At the PBE0-D3(BJ) level, the gas-phase reaction SbCl2(NEtMe) → SbCl2 + NEtMe (remark: not checked against measurements) shows a bond dissociation energy at 298 K (as an enthalpy) of 223.6 kJ/mol and an entropy of reaction, ΔS_rxn (T = 298 K, P = 1 bar) of 188 J/(mol K).
At the ωB97X-D3(BJ) level, gaseous BMe(OH2)⁺ (doublet, cation of: aqua(methyl)boron) shows a boron–carbon distance of 1.524 Å, a boron–oxygen distance of 1.463 Å and a bond angle ∠(C–B–O) of 121 °.
At the r²SCAN on HSE06 geometries level, the Ga vacancy in zinc-blende gallium phosphide (charge -1, spin 1, about C3v symmetry, nucleus: Ga with 4 P at 2.33 to 2.39 Å, 4.44 Å from the atom with the most spin, mean of 3 alike) (remark: rough, as it's sensitive to the k-mesh; the isotropic part lacks core polarization; in a test radical the isotropic part was over 25% off the all-electron value) shows an A_iso(⁶⁹Ga) of 6.16 MHz and an axial hyperfine coupling constant b of ⁶⁹Ga (with A∥ = a + 2b) of 1.15 MHz.
According to a collision-limit estimate on CCSD(T)//PBE0-D3(BJ) with Lindemann falloff, the gas-phase reaction cyclo[CH2CH2CH2CH2CH2CH2] → cyclo[CH2CH2CH2CH2CH2CH] + H (remark: not checked against measurements) has a log₁₀ k_ub (s⁻¹), upper bound at T = 300 °C and p(N₂) = 100 Pa of -19.6.
At the LDA level, antiparallel bilayer PtS₂ sliding from AbC AcB to AbC BaC stacking (anion sites in capitals, lowest plane first, at a biaxial strain of -4%) (remark: not checked against measurements) shows a single-layer 2D elastic constant C11 of 93.0 N/m and a single-layer 2D elastic constant C12 of 34.3 N/m.
According to HSE06 on r²SCAN geometries, interstitial H (charge 0; with a neutral H atom or a hole on O) in amorphous InGaZnO_x (In/Ga/Zn molar ratio 3/1/2) (remark: not checked against measurements; a learned potential made the glass; such forms are almost never the stable ones; most sites ionize in HSE06) has a total In, Ga and H hyperfine broadening of the ESR signal (1σ), average of 9 sites of 24.8 mT, a standard deviation σ of the entire electron paramagnetic resonance spectrum due to indium, gallium and hydrogen hyperfine splittings, smallest of 9 sites of 14.2 mT, a highest root-mean-square width of the overall ESR hyperfine envelope from In, Ga and H nuclei among 9 sites of 38.0 mT and a standard deviation (1σ) across 9 sites of the overall rms ESR linewidth from In, Ga and H hyperfine coupling of 8.8 mT.
At the rev-vdW-DF2//r²SCAN+rVV10 level, the reaction SiH2(g) + H* → SiH3* (insertion in a surface bond) at a surface Si atom on H-saturated 4H-SiC(0001) (0.98 nm² slab cell) (remark: not checked against measurements; a structure isn't fully relaxed) shows a reaction energy relative to the separated reactants of -0.86 eV.
According to optB88-vdW on rev-vdW-DF2 geometries, an ordered monolayer of the thiol C8H18S (R-SH → RS* + ½ H2, R = octyl) on adsorbate-free Mo(110) surface (remark: not checked against measurements; a small difference, which magnifies errors) has a ΔE per added molecule (3.58 → 4.09 molecules/nm², ΔE < 0 favorable) of -2.9 eV and a ΔE per added molecule (4.09 → 4.77 molecules/nm², ΔE < 0 favorable) of -3.2 eV.
At the scalar-relativistic Hartree-Fock level, an isolated Cl⁰–Hf⁰ atom pair (lowest state identified, atoms colliding head-on, vs. initial relative kinetic energy) (remark: not checked against measurements; lacks spin-orbit coupling, which matters here) shows a r_min(E = 1 eV) of 1.804 Å, a r_min(E = 3 eV) of 1.736 Å, a r_min(E = 10 eV) of 1.583 Å, a r_min(E = 30 eV) of 1.362 Å and a r_min(E = 100 eV) of 1.071 Å.
At the rev-vdW-DF2 level, the reaction CCH₂CH₂CO* + O* → CCHCH₂CO* + OH* on the Ru(0001) surface shows a C-H bond length in the transition state (breaking bond) of 1.44 Å, a H–O distance in the transition state, forming bond of 1.33 Å, a magnitude of the imaginary vibrational wavenumber at the saddle point, slab kept rigid of 1547 cm⁻¹, a net adsorbate charge at the transition state from Bader analysis of -1.53 e and a change in forward activation energy on including zero-point energy of -0.16 eV.
According to HSE, an O vacancy (charge +1; the missing O was bonded to 1 In, 1 Ga and 1 Zn; nearest metals Ga at 1.9 Å, Zn at 2.3 Å, In at 2.6 Å, Zn at 3.0 Å and In at 3.5 Å) in amorphous InGaZnO_x (In/Ga/Zn molar ratio 4/2/3) (remark: not checked against measurements; a learned potential made the glass; it may ionize in a larger cell) has an energy with respect to the mean of the two adjacent charge states (positive means this state is never stable) of 0.24 eV.
At the optB88-vdW//rev-vdW-DF2 level, the reaction AlHF2* → AlHF* + F* on Al-terminated Al3Ti(110) (remark: the same calculation in rev-vdW-DF2 missed its lab check) shows a reaction barrier measured from the adsorbed reactant of 0.63 eV and a transition-state energy relative to the gas-phase reactant of -1.23 eV.
According to r²SCAN, Geᵢ migration in titanium disilicide (Fddd) (lattice constants ordered as a < b < c) (remark: not checked against measurements) has an energy barrier for migration parallel to [100] of 0.65 eV, an E_m (3D) of 0.94 eV and a dissolution energy of Ge at the rate-limiting saddle point (reference: bulk germanium) of 3.30 eV.
According to B2GP-PLYP-D3(BJ)//ωB97X-D3(BJ), the gas-phase dissociative ionization e⁻ + TaMe3 → TaMe2⁺ + CH3 + 2 e⁻ (remark: not checked against measurements; a ground state's spin is unsure) has a thermochemical onset at 0 K of 9.64 eV.
According to r²SCAN + defect scattering theory, off-center substitutional Cl at the Ni site in Al₃Ni₂ (P3̄m1) (remark: not checked against measurements) has a Tr(Δρ_0)/(3c) (c → 0) of 28.3 μΩ cm per at.%, a dilute-limit defect resistivity per at.% for current along a of 23.8 μΩ cm per at.% and a c-axis residual resistivity per atomic percent in the dilute limit of 37.4 μΩ cm per at.%.
At the ωB97M-V//ωB97X-D3(BJ) level, gaseous MoH2Cl2⁻ (anion of: dichlorodihydridomolybdenum) shows a spin multiplicity of the ground state of 4.